According to HISS + one-dimensional multiphonon theory with HSE06 coupling, Si on N's site next to a vacancy of N in β-Si3N4 in P63/m (on the N site with 3 Si neighbours at a mean 1.73 Å and the N site with 3 Si neighbours at a mean 1.74 Å, net spin 1 μB at charge +1 and 0 μB at charge 0, in a metastable form at charge 0) (remark: from an extrapolated curve; such values missed their lab check badly, and real capture can be far faster) has a direct multiphonon capture cross-section at 300 K (hole capture at charge 0) of 1.6e-19 cm².

According to DFT-r2SCAN, a Ga atom (bonded to 4 O; 3.85 Å from the defect) at an O vacancy (charge +2; the missing O was bonded to 2 Ga and 1 Zn; nearest metals Zn at 2.3 Å, Ga at 2.5 Å, Ga at 2.7 Å, In at 3.3 Å and Ga at 3.8 Å) in InGaZnO$_{4}$ (amorphous, low density, 5.24 g/cm³) (remark: not checked against measurements; a learned potential made the glass; includes a lasting rearrangement of the glass; without the cell's charged background, about 0.2 eV higher per unit of positive charge; with the core hole its sign may differ) has an initial-state Ga 1s binding-energy shift (relative to its element's mean in the defect-free film) of -0.01 eV and an initial-state Ga 1s binding-energy shift (relative to the same atom without the defect) of -0.27 eV.